{"compound": "RuF adsorbed on Ru(0001) precovered with 11.8 O per nm²", "system": "1.02 nm² cell", "method": "optB88-vdW//rev-vdW-DF2", "remark": "the same calculation in rev-vdW-DF2 missed its lab check on clean surfaces", "formation energy (against Ru(s), HF(g) and H2(g)) [eV]": 1.18, "change in adsorption energy from the clean surface (positive if weaker) [eV]": 1.06}